## GaInNAs (#156), (11-20)-oriented surface, 7.4 Å thin film
PBE+D3 results
remark: doubtful: it includes the strain energy of another functional's geometry
surface energy σ: 0.1 J/m^2

## AlGa3In2N6 (#1)
PBEsol results
calculated widest DOS gap near the Fermi level E_F: 0.920 eV
calculated energy of the lowest unoccupied state relative to the highest occupied state: 0.920 eV